First-principles data

According to r2SCAN+rVV10, the reaction SiHCl3(g) → SiHCl2* + Cl* (dissociative adsorption; SiHCl2 goes to the C atom and Cl to the Si atom) at an atom of a step's edge and the lower terrace's nearest (bare Si and bare C) on otherwise hydrogen-terminated 4H-SiC(000-1) surface with steps one bilayer high (2.62 nm² cell) has a length of the new Si-C bond in the product of 1.94 Å and a length of the new Cl-Si bond in the product of 2.12 Å. At the r2SCAN+rVV10 level, the etch step (*O)2SiF2 + CF3(g) → (*O)SiF2(CF3) + *O• (CF3• breaking the Si-O back bond, from the Si side) on amorphous SiO2 with a surface F coverage of 4.1 nm⁻² (at a site with one Si that starts bonded to F at 1.56, F at 1.58, O at 1.60 and O at 1.61 Å, whose 1.61 Å bond breaks, 1.45 nm² cell) (remark: one patch of a glass that a learned potential made; one site of one small amorphous model; the surface is metastable, as it has a lower form) shows a length of the new Si-C bond in the product of 1.92 Å.